Simulation summary

[DFT-r2SCAN] α-aluminum(III) oxide (space group #167), (F_{O} + Ge_{Al}) complex: metastable transition level above valence band (+2/+1) = 4.00 eV, metastable transition level above valence band (+1/0) = 3.60 eV, metastable transition level above valence band (0/-1) = 6.71 eV, metastable transition level above valence band (-1/-2) = 6.49 eV
[r2SCAN with HSE06 band edges] 3C-carborundum (space group #216), Rh_{Si} defect, under the most favorable growth conditions for the defect (remark: further charges may be stable): formation energy with Fermi level at valence band top (charge +1) = 3.11 eV, formation energy with Fermi level at valence band top (charge 0) = 4.63 eV, formation energy with Fermi level at valence band top (charge -1) = 7.29 eV
[r2SCAN with HSE06 band edges] Sr3InRhO6 (space group #167), F_{O} defect, under the most favorable growth conditions for the defect (remark: further charges may be stable): formation energy with Fermi level at valence band top (charge +1) = -0.15 eV, formation energy with Fermi level at valence band top (charge 0) = 2.14 eV, formation energy with Fermi level at valence band top (charge -1) = 4.87 eV
[r2SCAN with HSE06 band edges] ZnAl2GeN4 (space group I-42m), C on N's site: zero phonon line (electron capture at charge 0) = 2.33 eV, relaxation energy (electron capture at charge 0) = 0.53 eV, mean phonon energy (electron capture at charge 0) = 71 meV, lower bound on the Huang Rhys factor (electron capture at charge 0) = 7.4, classical barrier to nonradiative capture (electron capture at charge 0) = 1.55 eV, emission peak if radiative (electron capture at charge 0) = 1.81 eV
[DFT-r2SCAN] ZrO2, Co migration by the interstitial mechanism, monoclinic, charge +3, unpaired electrons: 2 (remark: If the spin changes on the way, to 4 unpaired electrons, the barrier in r2SCAN could be as low as 2.93 eV; this method missed its lab check): migration barrier (within the (1 0 0) plane) = 3.10 eV
[DFT-r2SCAN] weberite-type Pr3NbO7 (0 0 1), terminated by 2 O, with PrNb beneath, from the bulk band edges (remark: 4f levels left out): ionization energy = 6.06 eV
[r2SCAN with HSE06 band edges] cubic Sc2O3 (space group Ia-3), Cl on O's site: emission width at 300 K (hole capture at charge 0) = 0.67 eV
[r2SCAN with HSE06 band edges] SrCa(CO3)2 (space group #26), V_{Sr} defect (remark: further charges may be stable): transition level above valence band (-1/-2) = 2.46 eV, transition level below conduction band (-1/-2) = 4.32 eV